First-principles data

According to DD-RSH-CAM, zirconium-site gold in antiferroelectric PbZrO₃ (remark: this charge state isn't settled) has a dNN(Au–O) at q = +1 of 1.96 Å, an Au off-site displacement, q = +1 of 0.16 Å, a dNN(Au–O) at q = -1 of 1.99 Å, an Au off-site displacement, q = -1 of 0.15 Å, a dNN(Au–O) at q = -3 of 2.00 Å and an Au off-site displacement, q = -3 of 1.13 Å. At the PBEsol + Landauer transport level, a contact between two silicon-terminated (111) faces of fluorite-phase NiSi₂ with 3.2 oxygen atoms per square nanometer in between (written from bottom to top, close-packed rows parallel, upper lead a twin of the lower) (remark: the same calculation in r2SCAN missed its lab check on sharp joins of pure metals; an idealized interface) shows an area-specific resistance of 5.31 fΩ m², a 1 − T̄ (T̄ = mean electron transmission probability) of 76.4 % and an area-normalized Landauer conductance of 0.1439 ×10¹⁵ S/m². At the DD-RSH-CAM level, Ba on Hf's site in monoclinic HfO2 (P21/c) shows a dNN(Ba–O) at q = +4 of 2.37 Å, a Ba off-site displacement, q = +4 of 0.62 Å, a dNN(Ba–O) at q = +3 of 2.41 Å, a Ba off-site displacement, q = +3 of 0.43 Å, a dNN(Ba–O) at q = +1 of 2.35 Å and a Ba off-site displacement, q = +1 of 0.53 Å. At the rev-vdW-DF2 level, the elementary step CH₂CH* + * → C₂H₂* + H* on TaSi₂(101̄2) with Si termination (remark: this method missed its lab check) shows an ETS − EIS, with the adsorbed reactant as initial state of 0.63 eV. At the transition-state theory on rev-vdW-DF2//r2SCAN+rVV10 level, the reaction AsH3(g) → AsH2* + H* (dissociative adsorption; AsH2 goes to the Si atom and H to the C atom) at the two atoms of one dimer (bare Si and bare C) on unpassivated, adsorbate-free Si(001) surface, 2×1 (lateral cell area of 2.36 nm²) (remark: r2SCAN+rVV10 missed its lab check on barriers) shows a lg(r/s⁻¹) per free surface site, gas → TS, 1 Torr, 400 °C of 2.3, a lg(r/s⁻¹) per free surface site, gas → TS, 1 Torr, 600 °C of 2.4, a lg(r/s⁻¹) per free surface site, gas → TS, 1 Torr, 800 °C of 2.6, a lg(r/s⁻¹) per free surface site, gas → TS, 1 Torr, 1000 °C of 2.7, a log10 k (s⁻¹) for barrier crossing from the adsorbed state, 400 °C of 8.9 and a log10 k (s⁻¹) for barrier crossing from the adsorbed state, 600 °C of 9.7. At the harmonic transition-state theory on RPBE//rev-vdW-DF2 level, the reaction Mo(N(CH3)2)4* → Mo(CH3NCH2)(N(CH3)2)3* + H* on Mo(110) precovered with 9.1 NH per nm² (lateral cell area: 1.75 nm²) (remark: the layer rearranges into a higher form than its reference, and a lower one may exist; may be too fast, as any rise to the separated fragments isn't counted) shows a log10 of the reactive uptake coefficient at 300 °C, excluding site blocking by the layer of -40.9. According to r2SCAN-D4//ωB97X-D3(BJ), the gas-phase dissociative ionization e⁻ + SiCl3I → SiCl3⁺ + I + 2 e⁻ (remark: not checked against measurements) has a thermochemical threshold at 0 K of 10.94 eV. According to r2SCAN+rVV10 + harmonic transition-state theory on rescaled r2SCAN geometries and vibrations, fluorine interstitial migration in TaN (P6̄m2, #187) (along [001], the fastest diffusion direction, p(HF) = p(H₂) = 1 bar, assuming a dilute solution and no compound formation) (remark: not checked against measurements; a lower path may have been missed) has a log10 permeability in atoms/(m·s) at 100 °C of -82.4, a log10 permeability in atoms/(m·s) at 400 °C of -37.9 and a log10 permeability in atoms/(m·s) at 800 °C of -17.2. At the PBEsol + Kubo-Greenwood level, randomly placed interstitial C atoms in Cu (Fm-3m) (12.0 per 100 lattice sites, atoms at rest, averaged over directions) (remark: not checked against measurements) shows a residual electrical resistivity of 95.9 uOhm cm and a ratio of residual resistivity ρ0 to defect content of 8.0 μΩ cm per % of sites. According to rev-vdW-DF2, the sublimation Zn(C4H7O2)2(s) → Zn(C4H7O2)2(g) (C4H7O2 has SMILES CC(C)C(=O)[O-]) (chain structure, space group P21, 4 formula units per primitive cell) (remark: this method missed its lab check on differences between like compounds; the volume may be wrong, to judge by measurements; this functional's sublimation energies depend on the pseudopotentials) has an E_sub (no ZPE or thermal corrections) of 184.7 kJ mol⁻¹ and a ΔH_sub(298 K) estimated as ΔE_static − 2RT of 179.8 kJ mol⁻¹. According to RPBE, Cu at the Mo/TaN coincidence phase boundary, (110) plane of Mo against the Ta-terminated (0001) plane of WC-type TaN (1.05 nm² of interface per solute atom, surface cell ratio 15:14, relative rotation 0.4°, residual TaN strain 1.4% / -0.7%) (remark: the same calculation in r2SCAN missed its lab check; an idealized interface, with no sites tried inside the TaN) has a Rice-Wang change in cleavage work per impurity atom (negative when embrittling), impurity left on the Mo side of the cleaved interface of -0.55 eV. At the PBEsol level, the band of the antisymmetric C-H stretch of CH3 bonded to N (the 3rd highest in wavenumber of 3 such; 4 modes per cell) at the reacting site after the step O-H* + Hf(NEtMe)4 → O-Hf(NEtMe)3* + HNEtMe on Ge(100)-2×1 saturated with one OH and one H per dimer (OH groups aligned on one side of the row) (A_cell = 1.3 nm²) (remark: not checked against measurements; the product may have lower forms) shows a per-cell infrared absorption intensity for light polarized normal to the surface of 11 km/mol. According to r2SCAN, wz-AlN with Sc on 50% of all cation sites, added plane by plane to adjacent (0001) layers (σ = 0, Al₂₄Sc₂₄N₄₈ supercell) has a static k value perpendicular to the c-axis at fixed strain of 10.52 and a static dielectric tensor component ε33 at fixed strain of 11.78. According to r2SCAN + SOC + Boltzmann transport with a constant relaxation time, MnP-type PtGe (Pnma) (r2SCAN structure, axes b < a < c) (remark: the same calculation in r2SCAN missed its lab check on Hall coefficients for a constant mean free path; the mean Hall coefficient's sign depends on the scattering that is assumed) has an ordinary Hall coefficient R0 at 295 K in a weak field parallel to a (negative for electron-like carriers) of 1.95 ×10⁻¹⁰ m³/C, an ordinary Hall coefficient R0 at 295 K in a weak field parallel to b (negative for electron-like carriers) of -2.84 ×10⁻¹⁰ m³/C, an ordinary weak-field Hall coefficient at 295 K with the field along the c axis (negative for electron-like carriers) of 3.81 ×10⁻¹⁰ m³/C and a direction-averaged initial slope dρ_H/dB of the ordinary Hall resistivity at 295 K (negative if electron-like) of 0.974 ×10⁻¹⁰ m³/C. According to binary-encounter-Bethe (BEB) theory on Hartree-Fock orbitals with an ωB97M-V threshold, gaseous ReOCl (name: chlorooxorhenium) (remark: not checked against measurements; Hartree-Fock's electronic state may differ from DFT's) has a maximum total ionisation cross section by electron impact of 8.91 Å² and an electron kinetic energy at the ionisation cross-section peak (E_peak) of 78 eV. According to RPBE//r2SCAN+rVV10, the reaction Si2H5* + H* → SiH2* + SiH4(g) (elimination from an adsorbed fragment; the group's SiH3 leaves with the other site's H) at two neighbouring atoms of a step's edge (Si-Si2H5 and Si-H) on stepped Si(001)-(2×1) with nonrebonded SB steps, H-terminated except at the reaction site (lateral cell area of 4.73 nm²) (remark: not checked against measurements) has a reaction barrier of 2.60 eV and a reverse reaction barrier relative to the adsorbed product state of 0.29 eV. At the PBE0-D3(BJ)/SMD//B3LYP-D4 level, the aqueous oxidation of the Ge-Si bond of Ge(SiH3)2F-SiH3 (a cluster model of SiGe) by HO2⁻ (3 further explicit waters, etchant at 1 mol/L, multistep oxidation) (remark: this method missed its lab check; the change with temperature is unreliable; ωB97M-V's barriers for Ge and SiGe are far above those from measured etch rates) shows a base-10 logarithm of the per-bond Eyring rate in s⁻¹ at 80 °C and an etchant concentration of 1 mol L⁻¹ of 7.4. At the LAK on r2SCAN geometries level, a Zn atom (bonded to 4 O at 1.96 to 2.05 Å) (the lower in coupling of 2 such) in amorphous mixed oxide of indium, gallium and zinc in the atomic proportions 2:1:3 (pristine structure from quench run 2) (remark: such values missed their lab check; a learned potential made the glass) shows a C_Q (e²qQ/h) of ⁶⁷Zn of -19.1 MHz. At the r2SCAN level, an O atom (bonded to 1 In and 3 Zn; 2.89 Å from the defect) at an O vacancy (charge 0; the missing O was bonded to 2 In and 2 Zn; nearest metals In at 1.4 Å, Zn at 2.0 Å, Zn at 2.0 Å, Zn at 3.3 Å and Ga at 3.3 Å) in melt-quenched amorphous InGaZnO₄ (quench rate 270 K/ps) (remark: not checked against measurements; a learned potential made the glass; the structure isn't a minimum in HSE06; includes a lasting rearrangement of the glass; with the core hole its sign may differ) shows an initial-state O 1s core-level binding energy shift relative to the O average in the defect-free film of -0.24 eV and an initial-state contribution to the O 1s binding energy shift, referenced to the same atom with no defect present of 0.05 eV. At the ωB97M-V//PBE0-D3(BJ) level, the gas-phase reaction MoO2(tBu-amd)2 + H2 → MoO2H(tBu-amd) + HtBu-amd (tBu-amd: N,N'-di-tert-butylacetamidinato) (remark: not checked against measurements) shows a ΔH_rxn at 298 K of 37.9 kJ mol⁻¹, a ΔG (298 K, 1 bar) of 3 kJ mol⁻¹, a ΔG (500 K, 1 bar) of -21 kJ mol⁻¹ and a ΔG (700 K, 1 bar) of -45 kJ mol⁻¹. At the transition-state theory on rev-vdW-DF2//r2SCAN+rVV10 level, HfCl4 adsorbed on a full inhibitor layer of methanethiol (bound by MeSH → CH3S* + ½ H2; 8.1 per nm²) on clean W(110) (1.48 nm² slab cell, gas phase at 10 Pa) (remark: not checked against measurements; with estimated vibrations) shows a lg θeq for molecular adsorption at 250 °C, with no reactions considered of -9.7. At the r2SCAN+rVV10 on rescaled r2SCAN geometries level, O bound to the Si vacancy in CoSi (P2₁3, #198) (O coordinated by 1 Si and 3 Co) (remark: not checked against measurements) shows an Eb of interstitial O to the vacancy (no ZPE, Eb > 0 for attraction) of 2.16 eV and a trapping energy of interstitial oxygen at the vacancy (positive if trapping is favourable, including r2SCAN zero-point energy) of 2.18 eV. According to r2SCAN, an interstitially incorporated N₂ molecule in amorphous indium-zinc oxide (In:Zn molar ratio of 1:1) (charge 0, as an N2 molecule, with N bonded to In at 2.34 Å, and N bonded to In at 2.52 Å) (remark: a learned potential made the glass) has a r(N–N) of 1.094 Å, a highest harmonic vibrational frequency of the defect atoms (host fixed) of 2372 cm-1 and a mean Bader charge on those nitrogen atoms of -0.07 e. According to PBE0-D3(BJ), the gas-phase reaction Hf(OMe)4 → Hf(OMe)3 + OMe (remark: not checked against measurements) has a ΔH_diss(298 K) of the bond of 461.8 kJ mol⁻¹ and an entropy of reaction at 298 K and 1 bar of 206 J/(mol K). At the r2SCAN with semicore states level, an O atom (bonded to 3 In at 2.07 to 2.15 Å) in amorphous mixed oxide of indium, gallium and zinc in the atomic proportions 3:1:2 (pristine structure from quench run 5) (remark: such values missed their lab check; a learned potential made the glass) shows a ¹⁷O quadrupolar coupling constant C_Q of 5.03 MHz. At the detailed balance with unit sticking on rev-vdW-DF2 level, SiH₃OC(CH₃)(CHC(CH₃)(O)) adsorbed on the Ni (111) facet (remark: this method missed its lab check on binding energies; a lower, chelated state may have been missed; some starts fell apart, so it may be short-lived) shows a log10(kd/s⁻¹) for desorption at 200 °C of 9.2, a log10(kd/s⁻¹) for desorption at 300 °C of 10.6 and a log10(kd/s⁻¹) for desorption at 400 °C of 11.5. At the ωB97M-V//ωB97X-D3(BJ) level, the gas-phase dissociation Zn(NEt2)2⁺ → Zn(NEt2)⁺ + NEt2 (remark: not checked against measurements) shows an E_diss at 0 K of 3.11 eV. At the PBEsol level, O substituting for Al in an off-center position in Ni₂Al₃ (P3̄m1, #164) (Al site with multiplicity 1 and Wyckoff letter a) (remark: not checked against measurements) shows an E_f − E_f,min for O sites, Ni-rich limit bounded by zero native defect formation energy of 3.07 eV, an E_f − E_f,min for O sites, Al-rich limit bounded by zero native defect formation energy of 4.60 eV and a formation energy above that of the most favorable O site, for chemical potentials at the middle of their allowed range of 3.83 eV. According to scalar-relativistic LDA, the isolated neutral Al–Te diatomic system (lowest state found, referenced to the free atoms) (remark: not checked against measurements) has an interatomic potential energy U(r) at r = 0.2 Å of 11767.5 eV, an interatomic potential energy U(r) at r = 0.25 Å of 7256.6 eV, an interatomic potential energy U(r) at r = 0.3 Å of 4833.3 eV, an interatomic potential energy U(r) at r = 0.35 Å of 3359.2 eV, an interatomic potential energy U(r) at r = 0.4 Å of 2370.4 eV and an interatomic potential energy U(r) at r = 0.45 Å of 1712.8 eV. At the scalar-relativistic CCSD(T) level, the isolated neutral He–Mo diatomic system (lowest state found, referenced to the free atoms) (remark: not checked against measurements) shows an interatomic potential energy U(r) at r = 0.3 Å of 763.5 eV, an interatomic potential energy U(r) at r = 0.35 Å of 545.1 eV, an interatomic potential energy U(r) at r = 0.4 Å of 394.0 eV, an interatomic potential energy U(r) at r = 0.45 Å of 287.8 eV, an interatomic potential energy U(r) at r = 0.5 Å of 212.8 eV and an interatomic potential energy U(r) at r = 0.6 Å of 121.5 eV. At the transition-state theory on ωB97M-V//r2SCAN+rVV10 level, HfCl4 adsorbed on hydroxylated monoclinic ZrO₂(1̄11) with 4.5 bridging OH nm⁻² (1.33 nm² slab cell, gas phase at 10 Pa) (remark: not checked against measurements; includes a rearrangement of the surface) shows a lg θeq for molecular adsorption at 250 °C, with no reactions considered of 0.0. According to r2SCAN+rVV10, monoclinic ZrO₂ (P21/c) alloyed with Si at 6.25% of the metal sites (epitaxially strained to the (111) plane of the polar phase at -2% biaxial strain, in its own lowest-energy orientation, single Zr₃₀Si₂O₆₄ SQS) (remark: the monoclinic phase is strongly distorted) has a CN_eff(Si) of 4.0, an average first-shell bond length of Si of 1.666 Å, a CN_eff(Zr) of 6.2, an average first-shell bond length of Zr of 2.120 Å, a CN_eff(O) of 2.9 and an average first-shell bond length of O of 2.068 Å.